## wurtzite AlN [P63mc], on the r2SCAN structure
HSE06 results
calculated minimum direct energy gap: 5.60 eV
experiment: band gap = 6.2 eV (2H, direct)

## Rb3Nb2AsSe11 [Cc]
BEEF-vdW results
calculated minimum direct energy gap: 1.30 eV

## melilite-type strontium magnesium disilicate
HSEsol results
calculated minimum direct energy gap: 6.60 eV

## NaBa2Cu3S5 [C2/m]
HSE06+D3 results
calculated minimum direct energy gap: 2.07 eV